Computed values

Compound, Symmetry, Case, Method, ¹⁴N isotropic hyperfine coupling constant [MHz], Nitrogen-14 anisotropic hyperfine parameter (A∥ − a)/2 [MHz], ¹⁴N NQCC [MHz], Quadrupole asymmetry parameter, Atomic spin population (Voronoi partitioning) [electrons], s-orbital spin population in the atom's PAW sphere [electrons]
wurtzite AlN, P6_3mc, "Be–Be complex (Be_{Al}–Be_{Al}), charge -1, spin 1/2, about Cs symmetry, nucleus: N with 4 Al at 1.88 to 1.91 Å, 2.89 Å from the atom with the most spin, mean of 2 alike", HSE06, 3.44, 1.84, 0.11, 0.41, 0.031, 0.002